Simulation summary

* Si at the Σ13 (431)[-111] symmetric tilt grain boundary in bcc Mo, substituting on the most open Mo site, one solute atom per 1.01 nm²: r²SCAN (remark: this method missed its lab check) energy of the segregated solute minus that of the solute on a substitutional site in bulk Mo 0.11 eV